Simulation summary

crystal & symmetry & functional & remark & E_form [eV/atom] & measured \\
\hline
AgNaTa₂O₆ & Amm2, No. 38 & DFT (PBEsol) & - & -2.36 & - \\
HgAsP & R3m, No. 160 & RPA@r²SCAN & doubtful: it includes the strain energy of another functional's geometry & 0.05 & - \\
B2 NiAl & Pm-3m & DFT (PBEsol) & - & -0.68 & formation enthalpy = -28.3 kcal/mol (CsCl type, 298 K) \\
NbW & Cmmm, No. 65 & MACE-MPA-0 (machine-learned potential) & - & -0.05 & - \\